First-principles data

monoclinic ZrO2, Ru dopant on a Zr site, charge -3, spin 1/2, about C1 symmetry, nucleus: Zr with 7 O at 2.12 to 2.30 Å and 1 Ru at 2.68 Å, 2.68 Å from the atom with the most spin; r2SCAN on HSE06 geometries (remark: hardly checked against measurements for such a metal; this charge is never the stable one; the isotropic part lacks core polarization; in a test radical the isotropic part was over 25% off the all-electron value); ⁹¹Zr dipolar hyperfine term T (A∥ = a_iso + 2T): 0.95 MHz
ZrHfO4 [Pc], complex formed by a Si dopant on a Hf site and an Al dopant on a Hf site, polar orthorhombic phase, Hf and Zr in alternate (001) planes, charge 0, spin 1/2, about C1 symmetry, nucleus: Zr with 7 O at 2.05 to 2.32 Å, 3.44 Å from the atom with the most spin; DD-PBE0 on HSE06 geometries (remark: a lower, rearranged state exists; the isotropic part lacks core polarization); ⁹¹Zr dipolar hyperfine term T (A∥ = a_iso + 2T): -0.38 MHz